Simulation summary

compound	symmetry	functional	heat of formation [eV atom⁻¹]
monoclinic HfSbSiSe6	C2/m	r²SCAN+rVV10	-0.71
rhombohedral Ba3Ir2O9	R-3m	r2SCAN	-1.90
monoclinic BaBiCuF7	C2/m	r2SCAN	-2.86
orthorhombic BiFeO3	-	r²SCAN+U	-1.51
orthorhombic YIrB	Pbca	r2SCAN	-0.83
BaTi4Cu2	P63/mmc	r2SCAN	0.16
GeSe3	Cmce	r²SCAN+rVV10	-0.16
cubic Nb3Ir	Pm-3n	r2SCAN	-0.49